Computed values

When PdMn2 (space group Pmma) is calculated with r2SCAN, the total magnetic moment per atom is 0.00 μB per atom.
When IrTh3H4O4 (space group Amm2) is calculated with r²SCAN+rVV10, the total magnetic moment per atom is 0.00 μB per atom.